{"formula": "ZnCl2", "sg": "I-42d", "xc": "HSE", "calculated direct band gap [eV]": 5.59, "calculated band gap in the presence of spin-orbit coupling [eV]": 5.57}
{"formula": "Cs₃NaCr₂Cl₉", "sg": "P3̄m1", "xc": "HSE", "calculated direct band gap [eV]": 0.49}
{"formula": "Pb2CuNpS5", "sg": "Cmc21", "xc": "r²SCAN", "calculated direct band gap [eV]": 0.42, "calculated band gap in the presence of spin-orbit coupling [eV]": 0.24}
{"formula": "RbLiCuBr4", "sg": "P-1", "xc": "HSE", "calculated direct band gap [eV]": 2.11}
{"formula": "mullite-type Bi₂Al₄O₉", "xc": "GW (G₀W₀@r2SCAN)", "calculated direct band gap [eV]": 4.87, "renormalisation factor Z at the valence-band maximum": 0.79, "QP weight at the CBM": 0.84, "calculated band gap in the presence of spin-orbit coupling [eV]": 4.69, "calculated lowest direct energy gap with spin–orbit effects [eV]": 4.69}
{"formula": "Sr₂P₇I", "sg": "P2₁3", "xc": "HSE", "calculated direct band gap [eV]": 2.81, "calculated band gap in the presence of spin-orbit coupling [eV]": 2.77, "calculated lowest direct energy gap with spin–orbit effects [eV]": 2.79}
{"formula": "neodymium hydroxychloride (Nd(OH)₂Cl)", "sg": "P2₁/m", "xc": "GW (G₀W₀@r2SCAN)", "remark": "4f levels left out", "calculated direct band gap [eV]": 7.91, "renormalisation factor Z at the valence-band maximum": 0.79, "QP weight at the CBM": 0.85}
{"formula": "CaFeInO₄", "sg": "Cmcm", "xc": "HSE", "calculated direct band gap [eV]": 3.14}
{"formula": "Ba₃HoInS₆", "sg": "R3̄c", "xc": "HSE", "remark": "4f levels left out", "calculated direct band gap [eV]": 3.64}
{"formula": "Mg₃Ta₂O₈", "sg": "C2/c", "xc": "HSE", "calculated direct band gap [eV]": 6.28, "calculated band gap in the presence of spin-orbit coupling [eV]": 6.23, "calculated lowest direct energy gap with spin–orbit effects [eV]": 6.23}
{"formula": "calcium tellurite (CaTeO₃)", "sg": "Pnma", "xc": "r²SCAN", "calculated direct band gap [eV]": 3.95, "calculated band gap in the presence of spin-orbit coupling [eV]": 3.87}
{"formula": "CsRb(BF4)2", "sg": "R-3m", "xc": "HSE", "calculated direct band gap [eV]": 10.10, "calculated band gap in the presence of spin-orbit coupling [eV]": 10.08}
{"formula": "Ba₃Y₂O₆", "sg": "Pbam", "xc": "HSE", "calculated direct band gap [eV]": 4.24, "calculated band gap in the presence of spin-orbit coupling [eV]": 3.95}
{"formula": "manganese titanate (MnTiO₃)", "sg": "P1̄", "xc": "r2SCAN+U", "calculated direct band gap [eV]": 2.18}
{"formula": "LaTi₄(PO₄)₆", "sg": "P1", "xc": "r2SCAN+U", "calculated direct band gap [eV]": 0.54}
{"formula": "Rb₂PbZn₂S₄", "sg": "C2/m", "xc": "r2SCAN+rVV10", "calculated direct band gap [eV]": 2.07, "calculated band gap in the presence of spin-orbit coupling [eV]": 1.64}